Simulation summary

near-interface Si dangling bond (back bonds: 2 Si, 1 O) in SiO$_{2}$ on Si(001) (1.2 Å into the Si from interface 1, total charge 0, reaction: Si-H + NH3 → Si-NH2 + H2) was studied in DFT-r2SCAN (remark: one path at one site in one model; only H's modes are counted; not checked against measurements), where its zero-point correction to the forward barrier (with hydrogen) equals -0.175 eV, its zero-point correction to the forward barrier (with deuterium) equals -0.124 eV, its zero-point correction to the reverse barrier (with hydrogen) equals -0.022 eV, its zero-point correction to the reverse barrier (with deuterium) equals -0.016 eV, its zero-point correction to the reaction energy (with hydrogen) equals -0.153 eV and its zero-point correction to the reaction energy (with deuterium) equals -0.108 eV.